DFT results

amorphous In-Zn mixed oxide with a molar In-to-Zn ratio of 1:2, O atom (bonded to 2 In and 2 Zn; 2.78 Å from the defect) at an O vacancy holding one H (charge -1; as H on metal; the missing O was bonded to 2 In and 2 Zn; nearest metals In at 1.9 Å, Zn at 2.1 Å, Zn at 2.1 Å, In at 2.2 Å and Zn at 3.5 Å) / HSE06 on r²SCAN geometries (remark: such values missed their lab check; a learned potential made the glass; it may ionize in a larger cell; metals trap two of the electrons, and in HSE06 such forms are almost never as stable as charge +1) / ¹⁷O NMR quadrupolar coupling parameter C_Q 4.13 MHz
amorphous In-Ga-Zn-O (In:Ga:Zn = 2:3:1), O atom (bonded to 3 In and 1 Ga at 1.98 to 2.47 Å), defect-free, melt-quenched sample 3 / r²SCAN with semicore states (remark: such values missed their lab check; a learned potential made the glass) / ¹⁷O NMR quadrupolar coupling parameter C_Q 2.90 MHz
amorphous In-Zn mixed oxide with a molar In-to-Zn ratio of 5:1, O atom (bonded to 4 In; 3.11 Å from the defect) at an O vacancy (charge 0; the missing O was bonded to 3 In and 1 Zn; nearest metals In at 2.0 Å, In at 2.2 Å, In at 2.5 Å, Zn at 3.3 Å and In at 3.5 Å) / r2SCAN (remark: such values missed their lab check; a learned potential made the glass; it may ionize in a larger cell) / ¹⁷O NMR quadrupolar coupling parameter C_Q 3.37 MHz / asymmetry ηQ of the quadrupole coupling tensor 0.39
amorphous In-Ga-Zn oxide (In:Ga:Zn = 2:1:3), O atom (of a hydroxyl; neighbours Zn at 2.06 Å (which has 4 O), In at 2.08 Å (5 O), Zn at 2.14 Å (5 O); H at 1.037 Å; 1.04 Å from the defect) at interstitial H (charge +1; as a hydroxyl; nearest metals In at 2.4 Å, Zn at 2.4 Å, Zn at 2.5 Å, Zn at 2.6 Å and Zn at 2.7 Å) / LAK on r²SCAN geometries (remark: such values missed their lab check; a learned potential made the glass) / ¹⁷O NMR quadrupolar coupling parameter C_Q 3.69 MHz / asymmetry ηQ of the quadrupole coupling tensor 0.68